Sc$_{3}$HfC$_{2}$Se$_{2}$ (P3m1) by r2SCAN -> L* value 70, redness (a*) -1, b* 4, chroma C* 4
Ag$_{2}$CuSbS$_{4}$ (I-42m) by HSE06 -> computed E$_{g}$ 0.69 eV
Pt$_{3}$RhTe$_{8}$ (C2/m) by r²SCAN+rVV10 -> unscreened Drude plasma energy 3.63 eV, lowest principal unscreened plasma frequency 2.97 eV, lowest plasmon frequency 19.05 eV, quasi-static Q$_{LSPR}$ (−ε$_{1}$/ε$_{2}$) at 633 nm 0.01, percentage of solar radiation absorbed by an opaque slab 41 %, visible light transmittance of a 10 nm film 17 %
Cs$_{2}$Sn$_{2}$Sb$_{2}$Te (C2/m) by r²SCAN+rVV10 -> unscreened Drude plasma energy 2.16 eV, lowest principal unscreened plasma frequency 0.73 eV, lowest plasmon frequency 2.01 eV, width of the transparent region above the plasmon frequency 0.00 eV, percentage of solar radiation absorbed by an opaque slab 66 %, visible light transmittance of a 10 nm film 55 %
BaCuTe$_{2}$O$_{7}$ (Ama2) by r²SCAN shifted to the HSE06 gap -> index of refraction along a at a wavelength of 589 nm 2.11, n$_{b}$(589 nm) 1.91, refractive index for 589 nm light polarised parallel to the c-axis 2.08
V2SiO4 (Pnma) by r²SCAN+U -> compression modulus 143 GPa
Ba2FeWO6 (R-3m) by r²SCAN+U shifted to the HSE06 gap -> ordinary index n$_{o}$ at 589 nm (E ⊥ c) 2.31, refractive index for 589 nm light polarised parallel to the c-axis 2.52
V3S (P42/nbc) by r2SCAN -> 3d-projected electron count per V site in the occupied bands 4.1, barycentre of the filled part of the V 3d band referenced to the Fermi energy -1.99 eV, 3p-projected electron count per S site in the occupied bands 4.4, barycentre of the filled part of the S 3p band referenced to the Fermi energy -7.09 eV